First-principles data

Calculations on the Si primary knock-on atom (PKA) in cubic Si (Fd-3m, No. 227) (bonded to 4 Si, 144-atom cell at 0 K, kicked along [0.84 -0.49 -1], 15° from pointing at a bonded neighbour, on a line that passes 0.6 Å from the Si atom 2.3 Å ahead, one trajectory after a recoil of 14.3 eV) with r2SCAN molecular dynamics yield a potential energy increase ΔU with respect to the ideal lattice after 36.8 fs of 7.27 eV, a potential energy increase ΔU with respect to the ideal lattice after 56.94 fs of 10.71 eV and a potential energy increase ΔU with respect to the ideal lattice after 84.88 fs of 11.94 eV.